A (010)-oriented surface of β-boric oxide (film 4.6 angstroms in thickness) was studied in HISS, where its theoretical band gap E$_g$ equals 9.12 eV. Experiment gives bulk B2O3 (amorphous) an optical gap of 7.2 eV (UV absorption edge).
The (001) surface of Hf5TaRu6 [Immm] (20.3 Å film) was studied in DFT-HSE06, where its theoretical band gap E$_g$ equals 0.00 eV.
Within N12, a (001)-oriented surface of ZrCo$_4$Ge$_6$ [I$\bar{4}$2m] (film 4.3 angstroms in thickness) is found to have a theoretical band gap E$_g$ of 0.00 eV.
Ta3W2Mo3 [Immm] was studied in BEEF-vdW, where its theoretical band gap E$_g$ equals 0.00 eV.
A (110)-oriented surface of ordered Mg$_{0.5}$Zn$_{0.5}$Sc [P4mm] (film 11.1 angstroms in thickness) was studied in HSEsol, where its theoretical band gap E$_g$ equals 0.00 eV.
A (110)-oriented surface of YRhGe [Pnma] (film 7.2 angstroms in thickness) was studied in DFT-HSE06, where its theoretical band gap E$_g$ equals 0.00 eV.
A (001)-oriented surface of aluminium niobate [P2/c] (film 9.7 angstroms in thickness) was studied in DFT-HSE06, where its theoretical band gap E$_g$ equals 4.33 eV.
Within DFT-HSE06, a (10$\bar{1}$0)-oriented surface of Y$_3$As$_2$Bi [P$\bar{3}$m1] (film 14.3 angstroms in thickness) is found to have a theoretical band gap E$_g$ of 0.00 eV.
Within DFT-HSE06, ordered RbNaCdTe$_{1.5}$Se$_{0.5}$ [Pm] is found to have a theoretical band gap E$_g$ of 2.26 eV.
The (101) surface of Mg5Ag4Cu [P4/mmm] (12.6 Å film) was studied in DFT-HSE06, where its theoretical band gap E$_g$ equals 0.00 eV.
CoAu$_5$Sn$_2$ [Pm] was studied in HISS, where its theoretical band gap E$_g$ equals 0.00 eV.
Within DFT-r2SCAN, the (100) surface of SrIrCoSi2 [I-4m2] (4.0 Å film) is found to have a theoretical band gap E$_g$ of 0.00 eV.